At the optB86b-vdW level, trigonal Hg5SrP4 (P-3m1) shows a calculated VBM–CBM gap of 0.00 eV.

At the HSE06 level, WMoTe4 (Amm2) shows a calculated VBM–CBM gap of 1.38 eV.

At the r²SCAN level, a 2D slab of Zr3S4Se2 shows a calculated VBM–CBM gap of 0.95 eV.

At the HSE06 level, triclinic ordered Mo0.5W0.5Cr5 (P-1) shows a calculated VBM–CBM gap of 0.00 eV.

At the HSE06 level, cubic CuCoIrW (F-43m) (at a pressure of 2 GPa) shows a calculated VBM–CBM gap of 0.00 eV.

According to HSE06, orthorhombic Au2Cr (Pnma) (remark: not the ground state) has a calculated VBM–CBM gap of 0.00 eV.

At the r2SCANh level, LiH3O2 (C2/m) (-1.5% biaxial strain in the (001) plane) shows a calculated VBM–CBM gap of 6.57 eV.

At the WC level, cubic CoO (F-43m) (ferromagnetic alignment) shows a calculated VBM–CBM gap of 0.00 eV.

According to PBEsol+DMFT, MoMnBr5 (C2/c) has a calculated VBM–CBM gap of 1.39 eV.

At the r²SCAN level, monoclinic Al4FeMnMo6C4 (Cm) (uniaxial [010] strain of +2.4%) shows a calculated VBM–CBM gap of 0.00 eV.

According to HSE06+D3, monoclinic PtZrS4 (P2/m) (uniaxial [001] strain of -0.5%) has a calculated VBM–CBM gap of 1.44 eV.

According to HISS, trigonal Ti2WS2Se2Te2 (P3m1) (in the WMo2S2Se2Te2 lattice) has a calculated VBM–CBM gap of 0.00 eV.

According to r²SCAN, rhombohedral Y3C (R-3m) (at a pressure of 1.5 GPa) has a calculated VBM–CBM gap of 0.00 eV.

According to HSE06, monoclinic PdNiCo6 (Pm) (Pm ordered phase, 56% dissimilar pairs) has a calculated VBM–CBM gap of 0.00 eV.

At the LDA level, trigonal Al5Ni (P-3m1) shows a calculated VBM–CBM gap of 0.00 eV.

According to HSE12, ScP (P-6m2) (+3% uniaxial strain along [11-20]) has a calculated VBM–CBM gap of 0.00 eV. Experimentally, unstrained ScP (Fm-3m) has a band gap of 1.1 eV (p to d gap).

According to HSE06, orthorhombic Na2AgAsS4 (Pmn2_1) (in the AgCu2AsS4 lattice) has a calculated VBM–CBM gap of 2.13 eV.

At the HISS level, Ti2ZrMoSe8 (C2/m) shows a calculated VBM–CBM gap of 0.00 eV.

At the HSE06 level, monoclinic VTiCs4F10 (C2/m) (in the Rb4TiVF10 lattice) shows a calculated VBM–CBM gap of 1.24 eV.

According to AM05, hexagonal NiV5 (P6_3/mmc) (under +5.4% shear between [1-100] and [0001]) has a calculated VBM–CBM gap of 0.00 eV.

At the r2SCAN+rVV10 level, CsKTl2Se4 (I422) (I422 order with 100% unlike pairs) shows a calculated VBM–CBM gap of 1.49 eV.

According to v2-sregTM, ScSe5 (Cmcm) has a calculated VBM–CBM gap of 0.00 eV.

According to r2SCAN+D3(BJ)-ATM, triclinic C16H4Cl4N4 (P-1) has a calculated VBM–CBM gap of 1.73 eV.

According to DD-RSH-CAM, hexagonal LiSrP (P6_3/mmc) has a calculated VBM–CBM gap of 2.02 eV.